Calculated properties

single Nb atom adsorbed on Re(0001) / RPBE (remark: the same calculation in r2SCAN+rVV10 missed its lab check on barriers) / hopping barrier along the easiest diffusion direction 0.206 eV
Cu/Co(0001) (single Cu adatom, 0.25 ML Cl) / RPBE (remark: not checked against measurements; the search for paths was incomplete; a lower site may have been missed; the adatom is metastable, as it's lower once it enters or rearranges the surface; it may sink or react before it hops; the added element's arrangement is assumed) / hopping barrier along the easiest diffusion direction 0.133 eV
lone Au adatom on the dehydroxylated, siloxane-reconstructed α-quartz SiO2(0001) surface / r²SCAN+rVV10 (remark: this method missed its lab check on barriers) / hopping barrier along the easiest diffusion direction 0.053 eV
single adsorbed W atom on W(110) surface-alloyed with Au to 25% of the top layer / RPBE (remark: not checked against measurements; the added element's arrangement is assumed) / hopping barrier along the easiest diffusion direction 1.586 eV
single Mg atom adsorbed on Au(100) / DFT (PBEsol) (remark: the same calculation in r2SCAN+rVV10 missed its lab check on barriers) / hopping barrier along the easiest diffusion direction 0.677 eV / adatom–surface atom exchange barrier, E_ex 0.367 eV
Pt_1 on clean RuO2(110) / RPBE (remark: the same calculation in r2SCAN+rVV10 missed its lab check on barriers; the slab's magnetism may be an artefact) / hopping barrier along the easiest diffusion direction 0.733 eV / second-lowest directional hopping barrier for surface diffusion 0.972 eV
one Co atom adsorbed on two Ti monolayers grown pseudomorphically on Ta(110) / DFT (PBEsol) (remark: not checked against measurements; functionals disagree on its spin; the added element's arrangement is assumed) / hopping barrier along the easiest diffusion direction 0.302 eV / adatom–surface atom exchange barrier, E_ex 0.576 eV
single Bi atom adsorbed on Os(0001) / DFT (PBEsol) (remark: the same calculation in r2SCAN+rVV10 missed its lab check on barriers) / hopping barrier along the easiest diffusion direction 0.146 eV
single Cl atom adsorbed on Mg(0001) / DFT (PBEsol) (remark: the same calculation in r2SCAN+rVV10 missed its lab check on barriers) / hopping barrier along the easiest diffusion direction 0.137 eV
Hf_1 on clean TiC(100) / RPBE (remark: the same calculation in r2SCAN+rVV10 missed its lab check on barriers) / hopping barrier along the easiest diffusion direction 0.608 eV
Pb_1 on clean AlN(10-10) / rev-vdW-DF2 (remark: the same calculation in r2SCAN+rVV10 missed its lab check on barriers; assumes that the spin changes freely along the path) / hopping barrier along the easiest diffusion direction 0.212 eV / second-lowest directional hopping barrier for surface diffusion 1.240 eV
isolated W adatom on Al(111) under 3% biaxial tensile strain / r²SCAN+rVV10 (remark: not checked against measurements; functionals disagree on its spin) / hopping barrier along the easiest diffusion direction 0.576 eV / adatom–surface atom exchange barrier, E_ex 0.222 eV
Co_1 on clean InAs(110) / HSE06//r²SCAN+rVV10 (remark: the same calculation in r2SCAN+rVV10 missed its lab check on barriers; the adatom is metastable, as it's lower once it enters or rearranges the surface; it may sink or react before it hops; it lies within the top layers, so is no ordinary adatom; assumes that the spin changes freely along the path) / hopping barrier along the easiest diffusion direction 0.096 eV / second-lowest directional hopping barrier for surface diffusion 0.841 eV
single Hf atom adsorbed on Mo(211) / r²SCAN+rVV10 (remark: this method missed its lab check on barriers; the slab's magnetism may be an artefact) / hopping barrier along the easiest diffusion direction 0.431 eV / second-lowest directional hopping barrier for surface diffusion 2.652 eV
a single Au adatom on Si(111), with one Cl on each top Si atom / r²SCAN+rVV10 (remark: this method missed its lab check on barriers; the adatom is metastable, as it's lower once it enters or rearranges the surface; may depend on the cell and k-mesh) / hopping barrier along the easiest diffusion direction 0.177 eV
Ti_1 on clean TaC(100) / r²SCAN+rVV10 (remark: this method missed its lab check on barriers; a lower route may have been missed; functionals disagree on its spin) / hopping barrier along the easiest diffusion direction 0.321 eV
Cl/1T-HfS2 monolayer (single adatom) / r²SCAN+rVV10 (remark: this method missed its lab check on barriers) / hopping barrier along the easiest diffusion direction 0.191 eV
single In atom adsorbed on Cu(100) / DFT (PBEsol) (remark: the same calculation in r2SCAN+rVV10 missed its lab check on barriers) / hopping barrier along the easiest diffusion direction 0.279 eV / adatom–surface atom exchange barrier, E_ex 0.912 eV
single Mn adatom on monolayer h-BN under 1.5% of biaxial tension / rev-vdW-DF2 (remark: the same calculation in r2SCAN+rVV10 missed its lab check on barriers; a barrier under about 0.01 eV isn't resolved; a closer site of lower spin may have been missed) / hopping barrier along the easiest diffusion direction 0.001 eV
single P atom adsorbed on Rh(111) / RPBE (remark: the same calculation in r2SCAN+rVV10 missed its lab check on barriers) / hopping barrier along the easiest diffusion direction 0.431 eV
isolated Al adatom on Ti(0001) under 3% biaxial tensile strain / RPBE (remark: not checked against measurements) / hopping barrier along the easiest diffusion direction 0.112 eV
a single Na adatom on Pd(111) / DFT (PBEsol) (remark: the same calculation in r2SCAN+rVV10 missed its lab check on barriers) / hopping barrier along the easiest diffusion direction 0.019 eV
lone Ir adatom on biaxially stretched single-layer MoS2 (3% tensile strain) / HSE06//r²SCAN+rVV10 (remark: the same calculation in r2SCAN+rVV10 missed its lab check on barriers) / hopping barrier along the easiest diffusion direction 0.644 eV
single Si atom adsorbed on Fe(100) / r²SCAN+rVV10 (remark: this method missed its lab check on barriers) / hopping barrier along the easiest diffusion direction 1.312 eV / adatom–surface atom exchange barrier, E_ex 1.160 eV
single Au atom adsorbed on Nb(100) / r²SCAN+rVV10 (remark: this method missed its lab check on barriers) / hopping barrier along the easiest diffusion direction 0.636 eV / adatom–surface atom exchange barrier, E_ex 1.177 eV
single S atom adsorbed on Ir(111) / DFT (PBEsol) (remark: the same calculation in r2SCAN+rVV10 missed its lab check on barriers) / hopping barrier along the easiest diffusion direction 0.686 eV
single Ir adatom on diamond(111):H with every top C atom bearing one H / DFT (PBEsol) (remark: the same calculation in r2SCAN+rVV10 missed its lab check on barriers; it has partly or wholly broken a bond of the surface) / hopping barrier along the easiest diffusion direction 1.034 eV
a single Ti adatom on Ag(111) under 1.5% of biaxial compression / r²SCAN+rVV10 (remark: not checked against measurements) / hopping barrier along the easiest diffusion direction 0.021 eV
Ni/1T-PtS2 monolayer (single adatom) / DFT (PBEsol) (remark: the same calculation in r2SCAN+rVV10 missed its lab check on barriers) / hopping barrier along the easiest diffusion direction 0.346 eV
single V adatom on 1L-MoTe2 / HSE06//r²SCAN+rVV10 (remark: the same calculation in r2SCAN+rVV10 missed its lab check on barriers) / hopping barrier along the easiest diffusion direction 0.297 eV
lone phosphorus adatom on monolayer MoSe2 / DFT (PBEsol) (remark: the same calculation in r2SCAN+rVV10 missed its lab check on barriers) / hopping barrier along the easiest diffusion direction 0.233 eV
single O atom adsorbed on Zr(0001) / DFT (PBEsol) (remark: the same calculation in r2SCAN+rVV10 missed its lab check on barriers) / hopping barrier along the easiest diffusion direction 0.830 eV